DFT results

CsLiCrO4 (F-43m) | AM05 (remark: doubtful) | reciprocal of the direction-averaged inverse hole effective mass 2.859 mₑ